Crystal & Method & Reaction energy of the hop [eV] & Energy barrier for the hop [eV] \\
\hline
O hopping along Si⁴⁺-O-Si⁴⁺ in amorphous SiO2, model D (across 40: Si-O-Si 142°) & PET-MAD (a learned potential) & 0.000 & 1.60 \\